CaFeSbO5 [C2/c], neutral Ca vacancy, 32-atom cell | Hartree-Fock | net spin moment of the cell: 0.000 μB | largest spin moment on one atom: 4.379 μB
Zn2Si2As3Sb [C2], substitutional Sn on the Sb site (SnSb), 1 in 4 | r2SCAN meta-GGA (remark: doubtful) | net spin moment of the cell: 0.219 μB | largest spin moment on one atom: 0.057 μB
Sc4Rh2CoPd (10-10) [R-3m], 5.2 Å film | DFT (PBEsol) | density of states within about 0.2 eV of the Fermi level: 0.723 states/eV per atom
La6In2NO [Fm-3m], neutral C at an interstitial site (C_i), 40-atom cell | HSE06 hybrid DFT | density of states within about 0.4 eV of the Fermi level: 0.392 states/eV per atom
AuSb (110) [Fm-3m], 4.0 Å film | BEEF-vdW | work function: 4.4 eV
Cd3Zn2Te5 (010) [Cm], 8.9 Å film | r2SCAN meta-GGA | surface energy: 0.3 J/m²
aluminum niobate (AlNbO4) [P2], substitutional F on the O site (FO) (site 4 of 6), 1 in 24 | r2SCAN+D3(BJ)-ATM (remark: doubtful: it includes the strain energy of another functional's geometry) | substitution energy: 0.9 eV
Co3AgPd2Sb6 [R-3] | HSE12 (remark: doubtful: the run may have ended in a false, metastable or unconverged electronic or spin state) | density of states within about 0.4 eV of the Fermi level: 0.328 states/eV per atom | energy of mixing from CoPdSb2 and CoAgSb2 in the P-3m1 structure: 1.553 meV/atom
Ca3Al3Si2NbO14 [P321], substitutional Hg on the Al site (HgAl), 1 in 6 | r2SCAN meta-GGA | net spin moment of the cell: 1 μB | largest spin moment on one atom: 0.237 μB
CaSn2 [R-3m], substitutional In on the Sn site (InSn) (6-fold site), 1 in 16 | HSE06 hybrid DFT | substitution energy: -0.1 eV
Ga6Al9As2P10Sb3 [C2], middle pair | r2SCAN50 | calculated widest gap near the Fermi level: 3.425 eV | calculated gap between filled and empty levels: 3.425 eV
Pb5CdSe6 (010) [C2/m], 6.4 Å film | r2SCAN meta-GGA | electron affinity: 4.4 eV
perovskite GdTiO3 (001), 8.0 Å film | r2SCAN meta-GGA | largest spin moment on one atom: 6.819 μB
β-zinc molybdate (110), 7.2 Å film | r2SCAN meta-GGA | surface energy: 0.7 J/m²
calcium ruthenium trioxide (CaRuO3) [R-3c], (11-20) slab, 11.0 Å film | r2SCAN meta-GGA | net magnetic moment: 0.4 μB per atom
Rb2PdF2Cl2 [Pmm2] | PBEsol+DMFT | largest lasting moment of a d shell in the paramagnet: 0.000 μB | largest instantaneous moment of a d shell: 0.792 μB
aluminum diboride (AlB2) [P6/mmm], substitutional Ir on the Al site (IrAl), 1 in 24 | PET-OMat-S (machine-learned potential) | substitution energy: 0.4 eV
platinum monoboride (PtB) [I4/mmm], (100) slab, 3.8 Å film | HSE06 hybrid DFT | work function: 5.0 eV
MnFePt2Ni4 [Pmm2], neutral Pt antisite on the Ni site (PtNi) (site 1 of 4), 32-atom cell, from the pure elements | r2SCAN meta-GGA | formation energy: 0.0 eV
YSc5AlN7 [Cm] | r2SCAN meta-GGA | calculated widest gap near the Fermi level: 0.572 eV | calculated gap between filled and empty levels: 0.572 eV
Sc3Ga2N5 (010) [Immm], 8.9 Å film | r2SCAN+D3(BJ) | electron affinity: 2.9 eV
Zn4S3Se [Cm], substitutional I on the S site (IS) (site 1 of 6), 1 in 12 | WC (remark: doubtful: the cell, or its vacuum, may be too small for this result) | calculated widest gap near the Fermi level: 1.359 eV
Sc2CuSe [Cmcm], (110) surface, 10.8 Å film | HSE06 hybrid DFT | work function: 3.0 eV
Co2PtNiAl2 (110) [P4mm], 3.9 Å film | PBEsol+SOC (remark: doubtful) | work function: 4.9 eV
V4AgTe8 [F-43m] | r2SCAN meta-GGA | density of states within about 0.4 eV of the Fermi level: 0.486 states/eV per atom | spin polarisation near the Fermi level: 35.06 % | largest spin moment on one atom: 1.935 μB
Lu2S3O [Cm] | MACE-MPA-0+D3(BJ) (machine-learned potential) | elastic Debye temperature: 242.3 K
SrBi2TiO6 [R3], Sb substituting for Bi (6-fold site), 1 in 6 | HSE06 hybrid DFT | lattice constant a: 5.845 Å | lattice constant c: 14.97 Å | mean distance from the doped site to its 6 nearest neighbours: 2.350 Å | change in volume per atom: -2.073 %
PtZnIn [F-43m] | PET-OMAD-S (machine-learned potential) | lowest optical phonon at the zone centre (negative if imaginary): 135.2 cm⁻¹
Co4NiIn5 [P4/mmm] | HSE06 hybrid DFT | calculated band gap: 0.0 eV
Y3Ni2Si2 [Immm] | r2SCAN+rVV10 | volume: 20 Å³ per atom
La3SeS2 [P-3m1], neutral La self-interstitial (La_i), 24-atom cell, from the pure elements | AM05 (remark: doubtful: it includes the strain energy of another functional's geometry) | formation energy: 4.7 eV
Ag8Cu [P-1], (001) surface, 18.3 Å film | HSE06 hybrid DFT | density of states within about 0.2 eV of the Fermi level: 0.239 states/eV per atom